Computed values

| crystal | space group | case | method | rigidity modulus [GPa] | Young modulus [GPa] | experiment |
|---|---|---|---|---|---|---|
| trigonal Pt<sub>2</sub>TcO<sub>6</sub> | P-31m | - | r2SCAN | 109 | 283 | - |
| monoclinic AlBrF<sub>4</sub> | P2<sub>1</sub>/c | - | r2SCAN | 33 | 77 | - |
| rhombohedral Pb<sub>2</sub>InSbTe<sub>4</sub> | R-3m | - | r2SCAN+rVV10 | 23.4 | 58 | - |
| Co2NiB2 | Pnnm | - | r2SCAN | 125.6 | 325 | - |
| orthorhombic cadmium polonide | Pnnm | - | PBEsol | 10 | 26 | - |
| hexagonal TaCoB | P-62m | ISPIN = 1 | r2SCAN | 164 | 416 | - |
| orthorhombic BiGa<sub>2</sub>OF<sub>7</sub> | Imm2 | - | r2SCAN | 18 | 50 | - |
| K4V7CuAs8 | C2 | - | r2SCAN | 20 | 50 | - |
| triclinic Li<sub>2</sub>Cr<sub>2</sub>B<sub>4</sub>O<sub>9</sub>(OH)<sub>3</sub> | P1 | - | r2SCAN+U | 100 | 239 | - |
| monoclinic Y<sub>2</sub>Zr<sub>4</sub>O<sub>11</sub> | Cc | - | r2SCAN | 97 | 252 | (ZrO2)0.8(Y2O3)0.2 (alloy, cubic, Fm-3m): Young's modulus 187 GPa (single crystal, 293 K, static modulus, before annealing) |
| triclinic TiSiTe<sub>3</sub> | P-1 | - | r2SCAN | 13 | 33 | - |
| rhombohedral In<sub>3</sub>CrO<sub>6</sub> | R-3 | - | r2SCAN+U | 72 | 191 | - |
| hexagonal YCu<sub>2</sub> | P6/mmm | - | r2SCAN | 20.6 | 57.2 | - |
| trigonal YHfRuO<sub>6</sub> | P-31c | - | PBEsol | 68 | 180 | - |
| tetragonal CaPbCu<sub>2</sub>F<sub>8</sub> | P4/mcc | - | r2SCAN+U | 26 | 71 | - |
| Fe2TiO5 | C2/m | - | r2SCAN+U | 50 | 133 | - |